Computed values

C6H2F4 [P21/c] was studied in HSE06+D3(BJ) (remark: without LO-TO splitting), where its highest Γ-point phonon frequency equals 3251 cm-1.
Within DFT-HSE06, tetragonal SrHg4Ge3 [P4/mmm, no. 123] is found to have a formation energy from the elements of -0.09 eV per atom.
Within PET-OMat-S (machine-learned potential), In3Ga4Sb6As [Cm] is found to have an arithmetic mean of the Voigt and Reuss shear moduli of 23.51 GPa, a Young's modulus E in the Hill approximation of 59.06 GPa, a Poisson's ratio (Hill) of 0.256, a Vickers hardness (empirical model) of 3.549 GPa, a vL (polycrystal) of 3.661 km s⁻¹ and a transverse wave speed cT in a polycrystalline solid of 2.096 km s⁻¹.
orthorhombic LaScO2Se [Cmcm, no. 63] (+1.2% [100] uniaxial strain) was studied in DFT-HSE06, where its calculated lowest direct bandgap equals 3.167 eV, its E(ε) − E(0) equals 1.066 meV atom⁻¹ and its uniaxial tensile stress (negative in compression) equals 1.706 GPa.
Within WC, rhombohedral Cd3SnMgSe5 [R3m, no. 160] is found to have a calculated band gap of 0.00 eV.
monoclinic TaNbVO6 [Cm, no. 8] (up-up-down spin configuration) was studied in DFT-HSE06 (remark: doubtful: the k-mesh, or the interpolation on it, may be too coarse), where its total energy difference ΔE relative to the FM-initialised state equals 1.491 meV per V atom.
Within MEAM (force field), monoclinic Co6Mn5Fe [C2/m, no. 12] is found to have a softest optical mode frequency at q = 0 (negative if unstable) of 99.22 cm-1.
monoclinic C3ClBrTe3 [P21/c, no. 14] (at 4 GPa) was studied in DFT-r2SCAN, where its calculated lowest direct bandgap equals 1.222 eV.
cubic TaCoPtAl [F-43m, no. 216] was studied in BLYP, where its formation energy from the elements equals -0.50 eV per atom.
Within DFT (LDA), rhombohedral Cr2Ti3Hf2N7 [R3m, no. 160] is found to have a density of states within about 0.4 eV of the Fermi energy of 0.429 states/eV per atom, a spin polarization around the Fermi energy of 3.78 % and a largest atomic spin magnetic moment of 2.213 μB.
rhombohedral InGa3Al4Sb8 [R3m, no. 160] was studied in DFT-PBEsol, where its mean atomic volume equals 29.7 Å3/atom.
YGaCl6 [R-3] (on the lattice of BiGaCl6) was studied in optB88-vdW, where its hole effective mass (harmonic mean over directions) equals 2.544 m_0.
Within GFN1-xTB (tight binding), orthorhombic Co2Ni3Si10 [Immm, no. 71] ((001) plane strained biaxially by +1.2%) is found to have an E(ε) − E(0) of 1.779 meV atom⁻¹ and an average in-plane stress (tensile positive) of 1.657 GPa.
BaTlO6I [P312] was studied in DFT-r2SCAN, where its arithmetic mean of the Voigt and Reuss shear moduli equals 29.51 GPa, its Young's modulus E in the Hill approximation equals 78.77 GPa, its elastic constant C11 equals 156.5 GPa, its elastic constant C12 equals 96.62 GPa and its elastic constant C13 equals 47.12 GPa.
Within DFT-r2SCAN, tetragonal HfZr4C4P [I4/mmm, no. 139] is found to have a mean atomic volume of 14.1 Å3/atom.
monoclinic ZrTaSnS6 [Cm, no. 8] ((001) plane strained biaxially by -1%) was studied in rev-vdW-DF2, where its density of states within about 0.2 eV of the Fermi energy equals 0.240 states/eV per atom, its E(ε) − E(0) equals 1.262 meV atom⁻¹ and its average in-plane stress (tensile positive) equals -0.867 GPa.
Within DFT-PBEsol, orthorhombic RaSr2PdO5 [Immm, no. 71] (+0.8% [010] uniaxial strain) is found to have a mean atomic volume of 15.4 Å3/atom.
tetragonal As2O2Te [I4/mmm, no. 139] was studied in HSE12, where its mean atomic volume equals 15.4 Å3/atom.
Within HSE06+D3(BJ), SO3 [P-421c] (at 4 GPa) is found to have a calculated band gap of 7.72 eV.
Within DFT-PBEsol, tetragonal Al5PAs2Sb2 [I-4m2, no. 119] (keeping the Ga5PAs2Sb2 lattice) is found to have a conduction-band effective mass of 0.19 m_0.
Within optB88-vdW, Ba2SrCu3As3 [R32] is found to have a density of states within about 0.4 eV of the Fermi energy of 0.281 states/eV per atom.
NiAs-type VS was studied in PET-OMat-S (machine-learned potential), where its formation energy from the elements equals -0.88 eV per atom. In experiments on it, the formation enthalpy is -188 kJ/mol (B8, 298 K).
trigonal VSn2PtSe8 [P3m1, no. 156] (+1.6% [0001] uniaxial strain) was studied in r2SCAN+rVV10, where its magnetic moment equals 0.10 μ_B/atom.
Within r2SCAN+D3(BJ)-ATM, C20H8O2 [P21/c] is found to have a formation energy from the elements of -0.02 eV per atom.